First-principles data

Q: What does DD-RSH-CAM give for Li on Sn's site in rutile SnO2 (P42/mnm)?
A: The emission linewidth at 300 K for hole capture by the -2 charge state is 0.71 eV.

Task: estimate the hybrid DFT (HSE06) result for Mn on Ga's site in wurtzite GaN (P63mc) (remark: this method missed its lab check on levels).
Answer: spectral width of the emission at T = 300 K (e⁻ capture, initial q = 0) 0.57 eV

Task: estimate the hybrid DFT (HSE06) result for Pdᵢ in wurtzite aluminum nitride (remark: a lower state may be missing; this method missed its lab check on levels).
Answer: spectral width of the emission at T = 300 K (e⁻ capture, initial q = +1) 0.65 eV

Task: estimate the DD-RSH-CAM result for W_In in bixbyite indium sesquioxide (Ia3̄) (Wyckoff position 24d, coordinated by 6 O at an average distance of 2.19 Å) (remark: a lower state may be missing).
Answer: emission linewidth at 300 K for hole capture by the +2 charge state 0.72 eV

Task: estimate the hybrid DFT (HSE06) result for Mo_Ta in B-tantalum(V) oxide (C2/c).
Answer: emission linewidth at 300 K for hole capture by the 0 charge state 0.73 eV

Task: estimate the DD-RSH-CAM result for F on P's site in zinc-blende BP (F-43m).
Answer: spectral width of the emission at T = 300 K (e⁻ capture, initial q = +1) 0.23 eV

Task: estimate the DD-RSH-CAM result for Moᵢ in tetragonal zirconium oxide (remark: a lower state may be missing; a charge may not be stable; this method missed its lab check on levels).
Answer: spectral width of the emission at T = 300 K (e⁻ capture, initial q = +3) 0.63 eV

Task: estimate the hybrid DFT (HSE06) result for I_C in 4H-silicon carbide (2b site, CN = 4 (Si), d_avg = 1.88 Å).
Answer: emission linewidth at 300 K for hole capture by the +2 charge state 0.45 eV

Q: What does DD-RSH-CAM give for Cu_Li in ferroelectric lithium tantalate (R3c) (remark: this method missed its lab check on levels)?
A: The emission linewidth at 300 K for hole capture by the 0 charge state is 0.74 eV.

Task: estimate the hybrid DFT (HSE06) result for Ba on Al's site in alpha-Al2O3 (R-3c) (remark: a lower state may be missing; not checked against measurements).
Answer: spectral width of the emission at T = 300 K (e⁻ capture, initial q = 0) 0.75 eV

Task: estimate the hybrid DFT (HSE06) result for Si_N in monoclinic ordered Sc₀.₁₂₅Al₀.₈₇₅N (Cm) (alloy with ordered site occupancy, 2a crystallographic site with 4 adjacent aluminum atoms, 1.94 Å away on average) (remark: not checked against measurements).
Answer: emission linewidth at 300 K for hole capture by the -1 charge state 0.53 eV

Task: estimate the hybrid DFT (HSE06) result for Sb_Ga in zinc-blende gallium(III) arsenide (F4̄3m).
Answer: emission linewidth at 300 K for hole capture by the +1 charge state 0.29 eV

Task: estimate the hybrid DFT (HSE06) result for interstitial H in Pb2ZrTiO6 (R3m) (remark: a lower state may be missing; a charge may not be stable).
Answer: emission linewidth at 300 K for hole capture by the 0 charge state 0.64 eV

Q: What does hybrid DFT (HSE06) give for Ni_B in zinc-blende boron arsenide (remark: this method missed its lab check on levels)?
A: The spectral width of the emission at T = 300 K (e⁻ capture, initial q = 0) is 0.26 eV.

Task: estimate the DD-RSH-CAM result for Wᵢ in baddeleyite-type hafnium dioxide (remark: a lower state may be missing; this method missed its lab check on levels).
Answer: emission linewidth at 300 K for hole capture by the +2 charge state 0.63 eV

Q: What does hybrid DFT (HSE06) give for Tiᵢ in rhombohedral indium gallium zinc oxide (ZnInGaO₄) (R3m) (remark: a lower state may be missing; the guest may have taken a host atom's site; this method missed its lab check on levels)?
A: The emission linewidth at 300 K for hole capture by the +3 charge state is 0.74 eV.